Computed values

[LDA] Ni2AuZn (C2/m): net magnetic moment μ = 0.00 μB/atom
[MACE-MPA-0 (machine-learned potential)] AgCuIn2Se3S (P1): isotropic aggregate VS = 1.683 km/s, θD from the mean sound velocity = 189.8 K
[PET-OMAD-S (machine-learned potential)] ordered InAs0.75Sb0.25 (R3m), -1.5% biaxial (0001) strain at constant perpendicular cell length: lowest q = 0 optical phonon frequency ν_opt (minus sign if imaginary) = 28.36 cm^-1
[PBEsol] Ta3CuAl2 (P2/m): longitudinal wave velocity of the polycrystalline aggregate = 4.737 km/s, isotropic aggregate VS = 2.367 km/s, θD from the mean sound velocity = 315.4 K